Calculated properties

Task: estimate the r²SCAN+rVV10 result for the PtSTe/SnSe₂ vdW heterojunction (remark: unreliable, as it has next to no gap).
Answer: binding energy Eb 13.9 meV Å⁻², interlayer separation 3.66 Å and interface dipole potential step -0.282 eV

Q: What does r²SCAN+rVV10 with HSE06 band edges give for P6/mmm ThIr₅ (101̄0) on top of P3̄m1 SrMg₂As₂ (0001), fit 2 (remark: this method failed a lab check: a barrier's change between two metals on one substrate)?
A: The barrier height ΦBn is 0.876 eV and the barrier height ΦBp is 0.982 eV.

Q: What does r²SCAN+rVV10 with HSE06 band edges give for monolayer ZrS₃/Au (111) (remark: this method failed a lab check: a barrier's change between two contacts, against spectra)?
A: The barrier height ΦBn is 0.172 eV and the barrier height ΦBp is 1.85 eV.

Q: What does r²SCAN+rVV10 with HSE06 band edges give for baddeleyite-structured HfO₂ (1̄11) covered by Ir (001)?
A: The barrier height ΦBn is 2.69 eV.